At the DFT-PBEsol level, tetragonal NiCo3Zr4Si4 (I-42m) (+1.5% biaxial strain in (001), no Poisson relaxation) (remark: doubtful: the smearing may have much effect on the result) shows a spin polarisation near the Fermi level of -17.05 % and a maximum spin magnetic moment on a single atom of 0.492 μ_B.